DFT results

Crystal; Symmetry; Case; Functional; Result; expt.
Y2GeSiO7; Cm, #8; -; PBE; "length of lattice vector a 6.981 Å; length of lattice vector b 9.151 Å; c 4.894 Å; ρ_calc 4.245 g/cm³; average distance from each atom to its closest neighbor 1.795 Å; β angle of the conventional unit cell 102.2 deg"; -
cesium calcium hydride; Pm-3m, #221; -1% biaxial strain in the (111) plane; LDA; "length of lattice vector a 4.447 Å; ρ_calc 3.325 g/cm³; average distance from each atom to its closest neighbor 2.404 Å; minimum distance from H to its nearest neighbors 2.223 Å; maximum distance from H to its first-shell neighbors 2.223 Å; strain perpendicular to the (111) plane 0.520 %"; unstrained CsCaH3 (cubic perovskite, Pm-3m): a = 4.617 Å (298 K, XRD)